Computed values

K3Er2TmO6 (C2/m); DFT-r2SCAN; CBM effective mass: 0.66 mₑ
TlMgAlCl6 (P312); r2SCAN+rVV10; CBM effective mass: 1.30 mₑ
double perovskite BYNO; DFT-r2SCAN; CBM effective mass: 0.78 mₑ
tetragonal lanthanum silver oxysulfide (P4bm); DFT-r2SCAN; CBM effective mass: 0.45 mₑ
Sr2AcPaP4 (P2/m); r2SCAN+rVV10; CBM effective mass: 0.46 mₑ
tetragonal Zr3Pt4Sb4 (I-42m); DFT-r2SCAN; CBM effective mass: 0.67 mₑ
NaGaSbH (P3m1); DFT-r2SCAN; CBM effective mass: 0.25 mₑ
LaAg(SeO4)2 (P-3m1); DFT-r2SCAN; CBM effective mass: 0.56 mₑ
monoclinic Li5GaGe2O8 (P2_1); DFT-r2SCAN; CBM effective mass: 0.48 mₑ
trigonal Rb3AcPu2O9 (P-3m1); DFT-r2SCAN; CBM effective mass: 14.00 mₑ
orthorhombic sodium tellurate (Pbcn); DFT-r2SCAN; CBM effective mass: 0.53 mₑ
tetragonal Ba5Hf4S13 (I4/mmm); r2SCAN+rVV10; CBM effective mass: 0.29 mₑ
monoclinic Ni2(TeO3)Cl2 (P2_1/m); r2SCAN+U+rVV10; CBM effective mass: 6.10 mₑ
orthorhombic NaNiPdO4 (Imma); r2SCAN+U; CBM effective mass: 3.00 mₑ
Cs3PbIn3Br8 (R-3m); r2SCAN+rVV10; CBM effective mass: 0.53 mₑ
C13H13NOS (Pc); r2SCAN+rVV10; CBM effective mass: 2.20 mₑ
BaCrF4 (C2/m); r2SCAN+U; CBM effective mass: 0.70 mₑ
Rb2GdTmS4 (P-3m1); r2SCAN+rVV10; CBM effective mass: 0.68 mₑ
monoclinic Rb2OsBr4Cl2 (C2/m); r2SCAN+rVV10; CBM effective mass: 13.00 mₑ
Cs3ZnCl5 (I4/mcm); r2SCAN+rVV10; CBM effective mass: 0.46 mₑ
monoclinic HgSnGeO5 (C2/c); DFT-r2SCAN; CBM effective mass: 0.29 mₑ
orthorhombic Rb2ZrS4 (Pbca); r2SCAN+rVV10; CBM effective mass: 7.10 mₑ
orthorhombic AcFeO3 (Imma); r2SCAN+U; CBM effective mass: 9.00 mₑ
RbNa2MoF6 (Pnnm); r2SCAN+U; CBM effective mass: 0.61 mₑ
Tl3DySc2S6 (C2/m); DFT-r2SCAN; CBM effective mass: 0.90 mₑ
Rb2Ca2(SO4)3 (P213); DFT-r2SCAN; CBM effective mass: 0.54 mₑ
triclinic C30H30HgN4 (P-1); r2SCAN+rVV10; CBM effective mass: 1.70 mₑ
tetragonal potassium tetrafluorobromate (I4/mcm); DFT-r2SCAN; CBM effective mass: 1.50 mₑ
YbSnI4 (P2/m); r2SCAN+rVV10; CBM effective mass: 0.60 mₑ
rhombohedral Mg2AlCr3S8 (R-3m); DFT-r2SCAN; CBM effective mass: 1.40 mₑ
monoclinic SrCaCuO3 (C2/m); DFT-r2SCAN; CBM effective mass: 1.90 mₑ
orthorhombic Al10Ge2O19 (Cmc2_1); DFT-r2SCAN; CBM effective mass: 0.72 mₑ